Calculations on B2 cobalt aluminide (#221) (+1.5% shear strain between [001] and [110]) with MS-B86bl yield a density of states within about 0.2 eV of the Fermi level of 0.415 states/eV per atom, a mean Fermi velocity of 2.899 10⁵ m/s, an energy relative to the unstrained cell of 1.288 meV/atom and a shear stress of 2.383 GPa.